{"compound": "Mn2Fe3Co5", "space_group": "P4/mmm, No. 123", "system": "at 6 GPa", "method": "PBEsol", "net magnetization [μB per atom]": 0.72}
{"compound": "Ga7P5Sb2", "space_group": "R3m, No. 160", "method": "SevenNet-l3i5 (machine-learned potential)", "C44 [GPa]": 28.86, "Hill-averaged Poisson ratio": 0.284, "Vickers hardness predicted by an empirical model [GPa]": 4.775, "polycrystalline P-wave velocity [km s⁻¹]": 4.803, "polycrystalline transverse sound velocity [km s⁻¹]": 2.638, "Debye temperature (elastic) [K]": 307.2}